Computed values

HISS run on orthorhombic GdSi (010) surface (#62), 7.7 Å thick film finished: total magnetic moment per atom = 3.77 μB per atom
r2SCAN run on LaGa3 (P63/mmc), neutral La vacancy, 24-atom cell, Ga-rich finished: E_form = 1.78 eV
LDA run on monoclinic WMo₃Se₅Te₃ (#6) finished: calculated widest gap in the density of states around E_F = 0.741 eV, calculated energy gap between occupied and unoccupied states = 0.741 eV
PBEsol run on monoclinic PtNiGa (#12) finished: heat of formation = -0.50 eV per atom
mBEEF run on Sr5Ag3 (Fmmm) finished: N(E) within ~0.4 eV of E_F = 0.684 states/eV per atom
MACE-MPA-0 (machine-learned potential) run on tetragonal CsKV₂N₄ (#119) finished: formation energy referenced to the Fd3̄m phases of CsVN₂ and KVN₂ = 3.189 meV atom⁻¹
r2SCAN run on orthorhombic Ti₅VSn₂O₂ (#38) finished: mean V–neighbor distance (2 nearest neighbors) = 2.061 angstrom
r2SCAN run on TaW2Mo4 (Cm), (010) surface, 6.3 Å film finished: surface energy = 3.75 J/m2